{"formula": "ordered Ge₀.₅Si₀.₅O₂", "sg": "P2₁/c", "xc": "SevenNet-0 (machine-learned potential)", "mean atomic volume [Å³/atom]": 8.8}
{"formula": "4H-SiC", "case": "(101̄0) facet, 5.3 Å slab, dangling bonds saturated with H", "xc": "PBE+D3", "VBM depth below vacuum [eV]": 5.15}
{"formula": "zircon-type LuPO₄", "sg": "I4₁/amd", "case": "neutral O interstitial (Oᵢ), supercell of 36 atoms", "xc": "PBE+D3(BJ)", "theoretical largest energy gap near the Fermi level [eV]": 4.404, "theoretical HOMO-LUMO energy gap ΔE_HL [eV]": 4.404, "measured": "undoped LuPO4 (I41/amd): band gap 8.27 eV (approximate)"}
{"formula": "CaAg", "sg": "Cmcm", "case": "(001) facet, t_film = 18.3 Å", "xc": "PBEsol", "vacuum work function [eV]": 3.13}
{"formula": "Hf2PbSi3N8", "sg": "Pm", "xc": "SevenNet-l3i5 (machine-learned potential)", "mean atomic volume [Å³/atom]": 13.6}
{"formula": "Zr₃NbN₄", "sg": "Cmmm", "case": "substitutional S impurity at the N site (S_N) (next to 1 Nb and 5 Zr), sublattice concentration 1/16", "xc": "PET-MAD-S 1.6 (machine-learned potential)", "substitutional energy [eV]": 1.99}
{"formula": "In₃As₂Sb", "sg": "P3m1", "case": "(112̄0) facet, t_film = 4.4 Å", "xc": "PBE+D3", "remark": "doubtful: it includes the strain energy of another functional's geometry", "surface energy [J m⁻²]": 0.46}
{"formula": "WVSe₂Te₂", "sg": "P6̄m2", "case": "substitutional Sb impurity at the Se site (Sb_Se), sublattice concentration 1/8", "xc": "SevenNet-0 (machine-learned potential)", "remark": "doubtful: it includes the strain energy of another functional's geometry", "substitutional energy [eV]": 1.26}
{"formula": "SrCu₂Sb₂", "sg": "P4/nmm", "case": "neutral Cu vacancy defect (Vac_Cu) (5-fold site), supercell of 30 atoms", "xc": "r2SCAN", "DOS near E_F (about ±0.4 eV) [states/eV per atom]": 0.321}
{"formula": "MnFe₂Ni₅", "sg": "C222", "case": "neutral Fe vacancy defect (Vac_Fe), supercell of 32 atoms", "xc": "PBEsol", "DOS near E_F (about ±0.4 eV) [states/eV per atom]": 1.107, "spin polarization around the Fermi energy [%]": -27.56, "cell spin magnetic moment [μ_B]": 43.57, "largest atomic spin magnetic moment [μ_B]": 3.024}
{"formula": "CdHgSSe", "sg": "P3m1", "case": "(112̄0) facet, t_film = 6.3 Å", "xc": "PBE", "theoretical bandgap [eV]": 1.57}
{"formula": "InGa₂PAs₂", "sg": "Imm2", "xc": "PBEsol", "mean atomic volume [Å³/atom]": 23.5}
{"formula": "Mo₃WS₄Se₄", "sg": "R3m", "case": "ultrathin sheet, 1 layer thick", "xc": "HSE06", "theoretical bandgap [eV]": 2.03}
{"formula": "TaSiC₂", "sg": "P3m1", "case": "neutral Si vacancy defect (Vac_Si) (site 1 of 2), biaxially strained by +1.5% in the (0001) plane (ordered-cell indices), supercell of 32 atoms, chemical potentials of the pure elements", "xc": "MACE-MPA-0 (machine-learned potential)", "defect formation enthalpy ΔH_f [eV]": 4.90}
{"formula": "ordered Hf₀.₇₅Zr₀.₂₅O₂", "sg": "Pmm2", "case": "neutral Hf vacancy defect (Vac_Hf) (site 2 of 2), supercell of 24 atoms", "xc": "PBE", "cell spin magnetic moment [μ_B]": 1.983, "largest atomic spin magnetic moment [μ_B]": 0.442}
{"formula": "cubic Na₂WO₄", "case": "neutral W vacancy defect (Vac_W), pure-element reservoirs, 56-atom supercell", "xc": "vdW-DF-C09", "remark": "doubtful: it includes the strain energy of another functional's geometry", "defect formation enthalpy ΔH_f [eV]": 16.87}